Simulation summary

zinc-blende AlP, +2.4% [110] uniaxial strain by GFN1-xTB (tight binding) → strain energy Es 3.570 meV/atom, uniaxial stress σ (positive in tension) 2.191 GPa
Y6ScAlN8 (C2/m), -1% uniaxial strain along [001] by DFT-PBEsol → lattice parameter a 21.87 Å, cell parameter along the b axis 3.350 Å, lattice constant c 5.758 Å, calculated density 5.673 g/cm^3, avg. NN distance rNN 2.333 Å, shortest center-to-vertex distance in the Al coordination polyhedron 2.240 Å